1. orthorhombic Li4La3Ge4 (Immm), structure optimized with r2SCAN, axes chosen so that c > b > a: LAK product ρλ of resistivity and mean free path (constant mean free path, along a) 23.3 ×10⁻¹⁶ Ω m², product ρλ of resistivity and mean free path (constant mean free path, along b) 64.8 ×10⁻¹⁶ Ω m², product ρλ of resistivity and mean free path (constant mean free path, along c) 40.4 ×10⁻¹⁶ Ω m², product ρλ of resistivity and mean free path (constant mean free path, from the conductivity's mean over directions) 36.1 ×10⁻¹⁶ Ω m²
2. a-HfO2 (6.7 OH/nm²), reaction O-H* + Hf(NEtMe)4 → O-Hf(NEtMe)3* + HNEtMe (Hf(NEtMe)4 = tetrakis(ethylmethylamido)hafnium) at a full inhibitor layer of aniline (bound by aniline + OH* → C6H6N* + H2O; 4.2 per nm²), 1.19 nm² surface unit cell: rev-vdW-DF2//r2SCAN+rVV10 (remark: not checked against measurements; a surface atom is drawn up, over an unknown barrier; an unconfirmed saddle; crowded by its periodic images; one patch of a glass that a learned potential made) activation barrier (from the adsorbed state) 2.29 eV
3. CCCC adsorbed on Mo(321): optB88-vdW//rev-vdW-DF2 (remark: the same calculation in rev-vdW-DF2 missed its lab check) formation energy (against CH4(g) and H2(g)) 4.60 eV
4. a-Ta2O5 (4.7 OH/nm²), etch step *Ta + *OH + HF(g) → *Ta-F + H2O(g) (HF turning OH into H2O), at a site with one Ta that starts bonded to O at 1.88, O at 1.93, O at 1.98, O at 2.01, O at 2.02 and O at 2.14 Å, 1.27 nm² cell: HSE06-D3(BJ)//r2SCAN+rVV10 (remark: not checked against measurements; a better way to the gas may need less; a higher saddle may lie on the way; one patch of a glass that a learned potential made; the saddle covers only a later part of the step; the surface is metastable, as it has a lower form) overall barrier (largest rise from any state to a later one, desorption included) 1.33 eV
5. m-phase Hf0.5Zr0.5O2 (P21/c) containing lutetium at 3.12% and tantalum at 3.12% of all cations, zero external stress, random alloy modelled by one Hf15Zr15LuTaO64 SQS: r2SCAN (remark: not checked against measurements) energy relative to the polar Pca21 phase -53.7 meV per formula unit
6. AlN(0001) with 75% OH and 25% H2O on the top-layer Al sites, surface O atom (bonded to H and Al, and to Hf of the adsorbate; donating an H bond to O; level with the adsorbate-free surface's top heavy atom; one of 3 alike) beside reacted HfCl4 (split into Cl3Hf (on O) and Cl (with no bond to the surface)), surface coverage 1.00 nm⁻²: r2SCAN+rVV10 (remark: the slab has an unscreened polarization field; the surface is metastable, as it has a lower form; other products may be lower) bond length O-H 1.00 Å, bond length O-Al 1.79 Å, bond length O-Hf (to the adsorbate) 2.16 Å, hydrogen-bond length from H to its acceptor (donated to O) 1.77 Å
7. aqueous cleavage of the Hf-O bond of Hf(OH)3-OAl(OH)2(H2O) (a cluster model of doped or mixed HfO2) by H2O2 (keeping its O-O bond), 3 added explicit waters, c(etchant) = 1 mol/L, via initial addition of the new group to the metal: PBE0-D3(BJ)/SMD//B3LYP-D4 (remark: this method missed its lab check; includes the metal's uptake of water; the metal may hold too few waters; forms with a further bridge, which can be much lower, were left out) Gibbs energy of the third intermediate relative to the separated reactants (with the bond whole and a new group other than water on the metal, 25 °C) -77.3 kJ/mol, Gibbs energy of the fourth transition state relative to the separated reactants (Hf-O breaks, 25 °C) -37.6 kJ/mol, Gibbs energy of the product complex relative to the separated reactants (25 °C) -47.9 kJ/mol
8. reaction CNH* → NH* + C* on N-terminated ε-TaN(10-11): rev-vdW-DF2 (remark: this method missed its lab check) activation barrier from the adsorbed reactant 1.44 eV
9. AlN (wurtzite), Sc content 41.7% of cation sites, (0001) film, -1% epitaxial strain, one Al28Sc20N48 SQS supercell: r2SCAN+rVV10 effective coordination number of Al 4.0, mean bond length of Al 1.907 Å, effective coordination number of Sc 4.0, mean bond length of Sc 2.068 Å, effective coordination number of N 3.8, mean bond length of N 1.957 Å
10. gaseous WEtCl5⁺, doublet, rearranged, cation of: pentachloro(ethyl)tungsten: ωB97X-D3(BJ) Hirshfeld charge on the W atom 0.55 e, least positive Hirshfeld charge on one Cl atom 0.01 e, most positive Hirshfeld charge on one Cl atom 0.11 e, Hirshfeld spin population on the W atom 0.73, lowest Hirshfeld spin population on one Cl atom 0.01, highest Hirshfeld spin population on one Cl atom 0.10
11. reaction AlCpCl2* → AlCl2* + (Cp)* on Al-terminated RuAl(100): rev-vdW-DF2 (remark: this method puts whole depositions too far uphill) reaction energy (each species adsorbed separately) 0.43 eV
12. cubic Al (Fm-3m), freestanding 0.69 nm (111) film, 3 atomic layers thick, top surface covered by an ordered chlorine overlayer at 7.3 atoms nm⁻², T = 300 K, current ∥ [10-1]: RPBE on rescaled r2SCAN geometries (remark: not checked against measurements; partly reconstructed from the ideal cut; the adsorbed atoms are so close that they probably repel and overlap) ballistic conductance per width (Fermi level shifted by -0.2 eV) 12.7 G₀/nm, ballistic conductance per width (Fermi level shifted by -0.1 eV) 13.0 G₀/nm, ballistic conductance per width (Fermi level shifted by +0.1 eV) 13.7 G₀/nm, ballistic conductance per width (Fermi level shifted by +0.2 eV) 13.8 G₀/nm
13. a-Al2O3 (7.2 OH/nm²), reaction Mo(CO)6 → Mo(CO)5* + CO at a full inhibitor layer of 1,2,4-triazole (bound by triazole + OH* → C2H2N3* + H2O; 2.7 per nm²), less one molecule per cell,, 1.11 nm² surface unit cell: r2SCAN+rVV10 (remark: not checked against measurements; one patch of a glass that a learned potential made; the slab has a lower form) transition-state energy (relative to the separated reactants) 0.61 eV, activation barrier (from the adsorbed state) 1.27 eV, reaction energy (from the separated reactants to the adsorbed products) 0.03 eV, reaction energy (from the separated reactants to the separated products) 0.32 eV
14. CH3CH(CH2)NC* + O* → CH3C(CH2)NC* + OH* on Ni(111): harmonic transition-state theory on r2SCAN+rVV10//rev-vdW-DF2 (remark: the same calculation in rev-vdW-DF2 missed its lab check on barriers) log10 of the forward rate constant in s⁻¹ (200 °C, per site at unit coverages) 4.6, log10 of the forward rate constant in s⁻¹ (300 °C, per site at unit coverages) 6.0, log10 of the forward rate constant in s⁻¹ (400 °C, per site at unit coverages) 7.0, log10 of the backward rate constant in s⁻¹ (300 °C, per site at unit coverages) 2.3
15. H-terminated Si0.5Ge0.5(100)-(2×1) (one H per dimer atom), reacted hexafluoroacetylacetone (enol) (turned into C5H3F6O2 (with H from the slab, on Si)), surface coverage 0.82 nm⁻²: r2SCAN on r2SCAN+rVV10 geometries (remark: one random arrangement of the alloy; other products may be lower) shift of the vacuum level by the adsorbate (relative to the adsorbate-free surface) 0.72 eV
16. yttrium-substituted ZrO2 in the ferroelectric o-phase (Pca21) with a cation doping level of 6.25%, a compensating vacancy concentration of 1.56% of O sites and sequential dopant filling of adjacent (001) cation layers, stress-free Zr30Y2O63 cell, monodomain, 1 = long axis, 3 = polarization direction with fluorite as the nonpolar reference: r2SCAN+rVV10 (remark: not checked against measurements) piezoelectric constant d33 -0.5 pm/V, piezoelectric constant d31 0.4 pm/V, piezoelectric constant d32 -4.6 pm/V, piezoelectric constant d15 -0.7 pm/V, piezoelectric constant d24 13.0 pm/V, piezoelectric constant d33,f of a clamped film (along c) -2.00 pm/V